Relaxed structures from a DFT study of interstitial F near the interface of amorphous HfO2 on amorphous InGaZn4O7

They can include metastable forms and reference structures, such as a clean host or a free molecule. Learned potentials proposed many of the starting structures, and made any amorphous part.

A periodic cell (FGa22Hf80In22O314Zn88, charge -1), relaxed in HSE06:
527
Lattice="11 11 0 -11 11 0 0 0 26.5684" pbc="T T T"
O -6.621 8.607 0.128
O 4.384 8.608 0.109
O -0.056 7.103 0.543
O -0.065 18.109 0.545
O 2.942 6.464 0.638
O 2.931 17.473 0.64
In 1.457 2.51 0.835
In 1.449 13.515 0.83
O 6.761 8.948 0.895
O -4.245 8.952 0.924
O -1.302 9.482 0.892
O -1.302 20.488 0.871
Zn 0.129 10.787 1.043
Zn 0.142 21.78 1.036
Zn -3.674 7.087 1.095
Zn -3.674 18.083 1.089
O -4.848 5.536 1.31
O -4.845 16.533 1.313
Zn -8.16 8.362 1.431
Zn 2.848 8.357 1.414
O 1.856 9.963 1.398
Zn -5.11 12.768 1.42
Zn 5.907 12.778 1.398
O 1.268 15.47 1.436
O 1.277 4.469 1.455
O -9.148 9.967 1.466
O -5.856 10.958 1.515
O 5.168 10.965 1.484
In -3.035 10.487 1.578
In 7.965 10.487 1.564
O -0.149 1.578 2.002
Zn 4.408 6.018 1.961
O -0.154 12.571 2.023
Zn 4.406 17.027 1.954
Zn 3.315 11.063 2.09
Zn -0.844 7.899 2.172
Zn -7.694 11.058 2.166
Zn -0.87 18.9 2.166
O -3.199 12.405 2.296
O 7.809 12.411 2.281
O 2.612 12.852 2.433
Zn -5.495 9.132 2.498
Zn 5.51 9.134 2.478
O -8.39 12.862 2.46
O -5.627 14.226 2.55
O 5.397 14.203 2.57
Ga -1.713 2.351 2.747
O -2.121 4.11 2.669
Zn -4.104 4.358 2.696
O -2.128 15.095 2.684
Zn -4.106 15.351 2.701
O -2.583 7.222 2.77
Ga -1.719 13.336 2.776
O -2.599 18.212 2.774
O -6.805 7.797 2.869
O 4.199 7.8 2.858
Zn 1.464 5.17 3.198
Zn 1.458 16.153 3.18
O 3.444 5.407 3.594
O 0.105 6.514 3.634
O -3.981 9.931 3.591
O 7.021 9.935 3.552
O 3.438 16.388 3.566
Zn 0.97 1.84 3.697
Zn 0.975 12.803 3.701
In -7.27 14.203 3.714
In 3.72 14.195 3.695
O 0.081 17.458 3.656
O -0.777 9.178 3.933
O 3.968 10.581 3.948
O -0.776 20.136 3.89
O -7.05 10.584 4.034
In -1.97 5.685 4.111
In -1.986 16.676 4.12
O 1.723 3.516 4.423
Zn -2.82 8.621 4.39
Zn 8.179 8.647 4.411
Zn 5.76 11.227 4.362
O 1.701 14.497 4.388
O -1.06 1.869 4.481
Zn -5.237 11.165 4.453
O -1.083 12.854 4.517
O 2.144 19.34 4.541
O -3.92 4.862 4.613
Ga 3.602 7.032 4.596
O 2.174 8.354 4.586
O -3.926 15.842 4.629
Ga 3.561 18.004 4.594
Zn 10.105 10.921 4.679
Ga 0.368 18.92 4.743
Ga 0.383 7.957 4.756
Zn -0.935 10.929 4.776
O -9.799 11.268 5.047
O -5.96 13.053 4.992
O 4.992 13.072 5.009
Ga 2.739 10.041 5.131
O 1.266 11.3 5.091
Ga -8.32 10.012 5.158
Zn -4.625 14.331 5.513
Zn 6.347 14.354 5.487
O -2.737 7.172 5.644
O -5.987 7.353 5.667
O 5.051 7.387 5.667
O -2.747 18.168 5.655
O -0.955 4.954 5.831
Zn 0.991 15.658 5.842
Zn 1.046 4.669 5.904
O -1.011 15.925 5.864
Zn -1.463 3.065 6.069
Zn -4.502 6.131 6.073
O 8.852 10.393 6.056
Zn -1.472 14.021 6.127
Zn -4.505 17.124 6.09
O 2.34 17.058 6.132
O 2.399 6.074 6.218
O -2.115 10.414 6.217
O 6.005 10.876 6.352
O -5.046 10.815 6.481
O 0.042 18.907 6.547
Ga 1.103 1.321 6.599
O 0.084 7.908 6.556
Ga 1.175 12.35 6.642
Zn 5.382 8.991 6.711
Zn -6.41 12.34 6.701
O 7.757 13.421 6.71
Zn -5.766 8.901 6.818
O 3.366 9.557 6.825
Zn 4.674 12.336 6.754
O -3.264 13.363 6.808
O 0.424 2.979 6.902
O -7.796 9.443 6.867
Ga 7.681 11.517 6.912
O 0.451 13.996 6.895
O -5.673 15.494 6.865
O 5.31 15.481 6.868
Ga -3.353 11.453 7.051
In -1.557 6.562 7.302
O -8.217 12.062 7.268
In -1.589 17.535 7.319
Zn -0.868 20.549 7.305
Zn -0.742 9.551 7.404
O 2.85 12.157 7.387
Zn 3.648 16.289 7.401
Zn 3.695 5.299 7.513
Zn 2 7.633 7.482
Zn 1.898 18.648 7.49
O 0 0.306 7.667
O 0.094 11.328 7.714
O -3.42 5.553 7.921
O -3.414 16.521 7.991
O 6.336 8.341 8.321
Ga -8.416 10.466 8.435
Ga 2.741 10.483 8.419
O -5.901 13.036 8.448
In -4.51 14.645 8.434
In 6.535 14.719 8.435
O -4.97 8.246 8.482
O 5.232 13.044 8.498
Zn 0.543 3.878 8.699
O -0.369 5.57 8.711
O -1.607 8.341 8.689
O 1.506 9.125 8.687
O 7.701 11.255 8.722
Zn 0.655 14.912 8.678
O -0.322 16.596 8.726
O 3.294 17.814 8.699
O -1.67 19.381 8.695
O 3.461 6.923 8.809
O 1.38 20.102 8.804
O 2.501 4.21 8.852
O -3.441 11.168 8.902
O 2.617 15.127 8.883
Zn -5.353 11.325 9.219
Zn 3.311 13.346 9.21
Zn -7.785 13.414 9.168
Ga 0.203 0.93 9.402
Zn 4.653 8.331 9.4
Zn -6.656 8.268 9.509
Ga 0.274 11.9 9.463
In -4.226 6.564 9.561
O -6.899 10.219 9.568
O 4.243 10.247 9.571
Zn 5.78 11.546 9.562
O -8.997 11.819 9.699
In -4.268 17.373 9.674
O -0.392 2.582 9.821
In 7.649 9.326 9.774
O 2.098 11.729 9.825
O -0.159 13.599 9.818
In -2.895 9.348 9.996
O -5.79 15.937 9.983
O 5.38 15.997 10.04
In -0.172 19.92 10.189
In 0.305 8.88 10.336
In 3.08 5.595 10.435
O -0.727 10.725 10.381
O 10.119 10.868 10.378
Zn 8.261 12.365 10.406
O 7.332 14.12 10.385
O -3.729 14.215 10.373
In 3.306 16.535 10.379
Ga -0.636 5.984 10.468
Ga -0.689 16.941 10.47
Zn -3.069 12.41 10.734
O -2.516 6.03 10.776
O 0.967 6.923 10.818
O 6.077 7.976 10.82
O -2.542 17.065 10.905
O -4.277 8.069 11.036
O -7.268 13.344 11.047
O 6.907 10.992 11.069
F -5.223 11.98 11.104
O 4.063 13.148 11.054
O 0.518 18.212 11.064
Zn -5.582 14.366 11.304
O -7.11 7.44 11.371
Zn 5.57 14.406 11.365
O -1.426 8.458 11.499
In 3.401 11.005 11.516
In -7.494 11.169 11.51
O -2.094 19.867 11.452
Zn -2.538 4.252 11.582
O -3.157 10.683 11.613
O -0.538 4.592 11.716
Zn -0.135 13.697 11.749
Zn -2.478 15.168 11.682
O -0.429 15.638 11.73
Zn -0.25 2.642 11.78
O 1.708 9.756 11.916
O -9.218 10.025 11.982
Zn 2.143 19.149 12.032
O 3.794 6.873 12.126
O 2.495 15.776 12.143
O 2.257 4.707 12.175
Zn 2.169 7.92 12.245
Zn -1.39 10.367 12.221
Zn 9.43 10.619 12.218
O -1.939 13.132 12.227
O 9.066 12.607 12.274
Zn -2.718 7.281 12.425
Ga -5.637 8.092 12.368
Zn 2.77 13.739 12.406
Zn 2.613 2.787 12.493
Ga 5.23 7.959 12.538
Zn -2.637 18.36 12.536
O 4.756 9.735 12.565
O -6.126 9.829 12.569
Zn 6.4 10.803 12.93
Zn -4.506 10.861 12.998
O 1.066 12.859 12.98
O 0.952 1.91 13.076
Zn 0.581 5.438 13.118
Zn 0.607 16.6 13.093
O -5.82 15.023 13.173
O 5.167 14.997 13.203
O -4.558 7.025 13.428
O 6.591 7.072 13.424
O -2.81 4.114 13.525
O 3.763 11.926 13.456
O -7.193 11.995 13.483
Zn 3.567 5.176 13.597
Zn -9.887 10.936 13.679
Zn 1.114 10.915 13.725
O -2.776 15.266 13.655
O 1.565 18.266 13.657
O 1.344 7.167 13.786
O 6.551 12.617 13.803
Ga 8.27 13.293 13.843
Zn 3.527 16.001 13.819
O -0.753 21.03 13.849
O -1.519 6.674 13.901
O -0.731 10.035 13.943
O -4.35 12.673 13.877
Ga -2.657 13.416 13.92
O -1.338 17.735 13.869
Zn -4.487 5.099 13.976
Zn -4.505 16.132 13.994
Zn -0.313 8.129 14.32
O 7.192 9.629 14.294
Zn -0.147 19.208 14.286
O -3.823 9.582 14.374
O 2.941 14.167 14.412
O 2.983 3.236 14.466
Zn -6.893 10.311 14.591
Zn 4.116 10.262 14.613
O -0.067 4.325 14.698
Hf 4.819 13.22 14.7
Hf -6.133 13.283 14.681
O -0.025 15.359 14.652
O 4.532 8.245 14.758
O -6.49 8.302 14.799
O 2.211 9.759 14.898
O -8.814 9.832 14.969
Hf 1.098 13.719 15.008
Hf 1.16 2.771 15.063
O 9.283 12.545 15.176
O -1.609 12.626 15.207
Hf -1.697 16.339 15.342
Hf -1.734 5.299 15.373
O 3.124 5.815 15.41
Hf 2.564 7.757 15.422
Hf -2.238 10.356 15.404
Hf 8.783 10.359 15.367
Hf 2.608 18.784 15.418
Hf -4.489 7.892 15.51
Hf 6.528 7.896 15.528
O 3.068 16.799 15.502
O -3.747 5.925 15.617
O 1.002 11.881 15.619
O -3.713 16.969 15.646
O 0.965 0.97 15.717
O -6.182 11.748 16.046
O 4.801 11.689 16.036
O -5.836 14.842 16.028
O 5.063 14.784 16.044
O -2.489 8.369 16.129
O 0.653 18.893 16.105
O -2.501 19.386 16.111
O -2.824 3.785 16.226
O 0.638 7.984 16.158
O -2.763 14.835 16.272
O 7.582 11.44 16.595
O -3.413 11.512 16.564
O -0.688 21.007 16.581
O -0.749 10.041 16.667
O 1.825 14.333 16.813
O 1.868 3.408 16.877
Hf -9.656 10.345 16.909
Hf 1.313 10.295 16.885
O -5.639 6.558 17.033
O 5.353 6.555 17.028
O -5.083 9.11 17.043
O 5.898 9.096 17.046
Hf 3.444 4.704 17.087
O -1.183 6.049 17.159
O -8.105 8.78 17.229
O 2.894 8.777 17.199
Hf -2.235 13.128 17.236
Hf 8.748 13.093 17.209
Hf 3.372 15.659 17.187
O -1.182 17.06 17.171
Hf -4.42 4.723 17.367
Hf -4.383 15.748 17.384
Hf -0.874 19.067 17.44
Hf -0.894 8.058 17.48
Hf -5.125 11.09 17.673
Hf 5.87 11.066 17.692
O -0.757 3.519 18.046
O -9.019 11.745 18.144
O 1.95 11.712 18.098
O -0.73 14.538 18.083
Hf -6.506 7.948 18.186
Hf 4.468 7.929 18.193
O -0.858 1.033 18.304
O 2.978 6.233 18.334
O -0.841 12.065 18.32
O 7.236 13.824 18.311
O -3.745 13.878 18.335
O 2.994 17.243 18.391
Hf 0.915 2.335 18.534
Hf 0.915 13.316 18.53
O 4.887 15.249 18.516
O -6.112 15.264 18.498
O 0.348 20.403 18.634
O -3.337 5.787 18.739
O 0.341 9.408 18.658
O -3.321 16.847 18.78
O -2.239 8.671 18.939
O -2.22 19.659 18.92
O -6.267 9.906 18.961
O 4.713 9.885 18.968
O -3.506 11.284 19.028
O 7.467 11.241 19.058
Hf -1.47 5.096 19.191
O -5.893 12.502 19.226
O 5.093 12.48 19.231
O 2.329 14.808 19.21
Hf -1.437 16.125 19.201
O 2.295 3.789 19.31
O 0.314 6.876 19.359
O 0.327 17.87 19.368
Hf -1.636 10.618 19.572
Hf 9.353 10.605 19.575
O -5.366 7.449 19.849
O 5.625 7.425 19.833
Hf 1.842 5.676 20.1
Hf -6.818 14.233 20.085
Hf 4.185 14.214 20.106
Hf 1.85 16.676 20.12
Hf -3.341 7.71 20.315
Hf 7.662 7.67 20.273
Hf -3.801 12.987 20.319
Hf 7.191 12.966 20.313
O -2.363 3.611 20.36
Hf 1.059 8.758 20.384
O -2.352 14.639 20.386
Hf 1.061 19.756 20.373
O 0.603 1.988 20.526
O 0.632 12.997 20.528
O 2.746 7.571 20.645
O -8.605 10.296 20.581
O 2.389 10.302 20.596
Hf -6.649 10.974 20.558
Hf 4.347 10.955 20.57
O -0.084 4.676 20.733
O -0.055 15.673 20.737
O 2.733 18.561 20.702
O -2.035 6.397 20.927
O -2.022 12.124 20.851
O 8.966 12.108 20.856
O -2.007 17.404 20.938
O -0.132 10.333 21.063
O -5.108 14.413 21.114
O 5.896 14.402 21.113
O -0.131 21.324 21.051
O 3.593 5.025 21.201
O -7.676 12.661 21.181
O 3.327 12.654 21.192
O 3.561 15.961 21.218
O -2.652 9.517 21.299
O 8.347 9.5 21.292
O -4.846 11.517 21.436
O 6.146 11.509 21.449
Hf -1.012 2.725 21.574
Hf -0.993 13.735 21.568
Hf -6.311 7.389 21.687
Hf 4.688 7.353 21.669
Hf -9.428 11.708 21.833
O -6.29 9.447 21.897
O 4.717 9.419 21.889
Hf 1.572 11.71 21.853
O -0.056 7.972 22.072
O 6.712 7.955 22.145
O -0.044 18.971 22.071
O -4.293 7.991 22.175
O 1.396 5.925 22.31
O 1.397 16.912 22.335
Hf -0.786 5.884 22.456
Hf -0.784 16.887 22.474
O -5.25 5.883 22.644
O 5.742 5.873 22.668
Hf -4.415 10.046 22.727
Hf 6.604 10.008 22.697
O -3.156 13.521 22.676
O 7.853 13.533 22.668
Hf -1.116 20.847 22.848
O -0.165 1.148 22.942
Hf -1.115 9.859 22.86
O -0.173 12.141 22.95
O 1.74 3.253 22.965
O -9.392 9.718 23.015
O 1.595 9.713 23.029
O 1.718 14.215 22.951
Hf -4.462 15.054 22.972
Hf 6.535 15.062 22.97
Hf 2.959 4.676 23.137
O -0.701 3.934 23.193
O -0.706 14.931 23.197
Hf 2.932 15.64 23.153
O -2.726 5.482 23.435
O 3.562 7.268 23.363
O -2.726 16.476 23.433
O 3.576 18.29 23.378
Hf 1.534 7.696 23.457
Hf 1.546 18.699 23.451
O -2.721 10.876 23.571
O 8.279 10.87 23.555
O -6.383 14.472 23.63
O 4.616 14.471 23.628
O -2.165 8.26 23.79
O -8.654 11.984 23.78
O 2.351 11.967 23.795
O -2.166 19.252 23.78
Hf -3.894 7.071 24.096
Hf -3.897 18.061 24.09
O -5.275 11.58 24.228
O 5.721 11.587 24.238
Hf 0.538 2.461 24.479
O -0.041 6.713 24.476
O -4.945 8.884 24.51
O 6.064 8.879 24.484
Hf 0.523 13.453 24.488
O -0.037 17.717 24.479
Hf 7.751 12.492 24.639
Hf -3.255 12.497 24.657
O -0.237 20.671 24.747
O -0.239 9.676 24.767
Hf -6.952 12.872 24.844
Hf 4.053 12.866 24.846
Zn -1.867 4.124 24.882
O 2.454 5.664 24.851
Zn -1.872 15.129 24.89
O 2.457 16.671 24.852
Hf -9.174 10.422 24.999
Hf 1.827 10.416 25.025
O -3.827 14.568 24.968
O 7.171 14.565 24.96
O -1.466 2.093 25.095
O -1.472 13.091 25.112
O -5.408 6.114 25.253
O 5.592 6.111 25.261
O 2.135 8.392 25.276
O 2.134 19.402 25.274
Hf 3.901 7.147 25.464
Hf -7.099 7.153 25.47
O 2.394 2.894 25.591
Hf -1.154 8.086 25.64
O 2.387 13.902 25.573
Hf -1.158 19.091 25.637
O -0.016 4.094 25.729
O -7.342 11.011 25.74
O -0.022 15.101 25.722
O 3.66 11.015 25.755
O -2.815 6.992 25.909
O -2.812 17.983 25.9
O 0.808 0.879 26.041
Hf 5.559 10.172 26.043
O 0.802 11.888 26.05
Hf -5.454 10.172 26.063
O -3.728 11.369 26.317
O 7.285 11.371 26.301
Zn -5.107 15.385 26.262
Zn 5.894 15.391 26.252
Hf 1.082 5.634 26.387
O -5.89 13.577 26.359
O 5.096 13.596 26.363
Hf 1.076 16.645 26.379
